Computed values

Task: estimate the DFT-LDA result for MgSnO2 (P4mm).
Answer: energy per atom referenced to the Imma atomic arrangement 24.04 meV/atom